Formula & Case & Method & Remark & Result \\
\hline
CH$_{2}$CCHCCH adsorbed on NiAl(110) exposing both Al and Ni atoms & - & RPBE//rev-vdW-DF2 & the same calculation in rev-vdW-DF2 missed its lab check on binding energies & ΔG$_{ads}$ (harmonic approximation, 200 °C, 10 Pa) 0.00 eV; ΔG$_{ads}$ (harmonic approximation, 300 °C, 10 Pa) 0.32 eV; ΔG$_{ads}$ (harmonic approximation, 400 °C, 10 Pa) 0.64 eV \\
layer of N,N'-dimethylacetamidinate adsorbed on Ru(10$\bar{1}$1) & 1.59 nm² cell, Me-amd: N,N'-dimethylacetamidinate & RPBE//rev-vdW-DF2 & not checked against measurements; a forced packing, past saturation & adsorbate formation energy, averaged over all adsorbates at 4.4/nm², with respect to CH$_{4}$(g), NH$_{3}$(g) and H$_{2}$(g) 6.53 eV \\
(2×1) Si(001) with H termination everywhere else & band of the antisymmetric deformation of GeH3 bonded to Ge (2 modes per cell) at the reacting site before the step GeH3* → GeH* + H2(g) (at the two atoms of one dimer (Ge-GeH3 and Ge-H)), simulation cell of 2.4 nm² & DFT (PBEsol) & not checked against measurements; rough, from few k-points & infrared intensity per cell, sum of the two in-plane polarizations 130 km/mol \\
W at the Σ5 (210)[001] symmetric tilt grain boundary in fcc Rh & 1.24 solutes per nm² of boundary & DFT (PBEsol) & the same calculation in r2SCAN missed its lab check & min. E$_{seg}$, E(most stable segregation site) − E(most stable site in bulk Rh) -0.08 eV \\
a-InGaZnO (In:Ga:Zn = 5:1:6) with one O atom replaced by N & - & DD-PBE0 & a learned potential made the glass; not checked against measurements, and a related check on crystals missed; a single hole may be bound too weakly & standard deviation of the (+1/0) charge transition level over sites 0.45 eV; standard deviation of the (0/-1) charge transition level over sites 0.37 eV; standard deviation across defect sites of the +1/0 thermodynamic transition level measured from the valence band edge 0.43 eV; standard deviation across defect sites of the 0/-1 thermodynamic transition level measured from the valence band edge 0.39 eV \\
clean W(110) surface & reaction ZrCl4 → ZrCl3* + Cl* at a full inhibitor layer of butanethiol (bound by BuSH → C4H9* + S* + ½ H2; 2.7 per nm²), supercell area of 1.48 nm² & r²SCAN+rVV10 & not checked against measurements; the inhibitors move aside, over an unknown barrier; the top may be a constrained point on the way into the layer & transition-state energy relative to the separated reactants -0.13 eV \\
P42/mnm phase of SnO$_{2}$ containing 1.1×10²¹ tungsten atoms per cm³ in place of 4.17% of its tin atoms & periodically repeated neutral dopants, lattice constants fixed at the undoped r2SCAN values, no SOC & TASK on r²SCAN geometries & the same calculation in HSE06 missed its lab check; dopant states pin the Fermi level, so the carrier count is an estimate & optical effective mass along the c axis (undoped host, rigid bands, same electron concentration) 0.309 m₀; optical effective mass perpendicular to the c axis (undoped host, rigid bands, same electron concentration) 0.374 m₀ \\
single Al adatom on the Al-terminated (110) surface of D0_22-Al$_{3}$Ti & bulk-truncated surface, most stable termination & DFT (PBEsol) & not checked against measurements; uses lower magnetic states in which it wasn't relaxed & effective formation energy E$_{f}$,eff at T = 300 °C, referenced to the stoichiometric bulk 0.23 eV \\
CH$_{3}$N(CH)N* dissociation into CH$_{3}$NN* and CH* on Pt(111) & - & RPBE//rev-vdW-DF2 & not checked against measurements & surface reaction energy ΔE, each adsorbate in its own cell -0.71 eV \\
gas-phase reaction CH3CH2OH + cyclo[CH2SiH2CH2SiH2] → CH3CH2OSiH2CH2SiH2CH3 & second reactant: a molecular model of a carbosilane ring of two Si; surface modeled: a low-k organosilicate & PBE0-D3(BJ)//ωB97X-D3(BJ) & not checked against measurements & enthalpy change of the reaction at 298 K -172.8 kJ mol⁻¹ \\
Cu substituting for Sc at the Σ11 (113)[1-10] symmetric tilt grain boundary in L12 Al3Sc & 1.81 solutes per nm² of boundary & PBEsol + Landauer transport & the same calculation in r2SCAN missed its lab check on pure metals' clean boundaries; may not be converged & additional specific resistance due to the solute -0.16 fΩ m²; resistance–area product (RA) 1.56 fΩ m²; ⟨R⟩, average electron reflection probability 47.2 %; Landauer conductance per unit cross-sectional area 0.3034 ×10¹⁵ S/m² \\
the gas-phase dissociative ionization e⁻ + RhCl → Rh⁺ + Cl + 2 e⁻ & - & B2GP-PLYP-D3(BJ)//ωB97X-D3(BJ) & not checked against measurements; an atom's spin-orbit lowering may be too small & minimum energy thermochemically required for the reaction at 0 K 10.87 eV \\